{"formula": "interstitial O2 in amorphous In-Ga-O (In:Ga = 3:1)", "xc": "HISS", "remark": "a learned potential made the glass; not checked against measurements, and a related check on crystals missed", "standard deviation over sites beside voids of the transition level (0/-2) [eV]": 0.26, "standard deviation over sites beside voids of the transition level (0/-1) [eV]": 0.53, "standard deviation over sites beside voids of the transition level (-1/-2) [eV]": 0.22}